{"formula": "NaAgCu2O4", "sg": "P-1", "xc": "r²SCAN+U", "volume [Å³ per atom]": 11}
{"formula": "RbTaN2", "sg": "Fd-3m", "xc": "r²SCAN", "bulk modulus [GPa]": 110}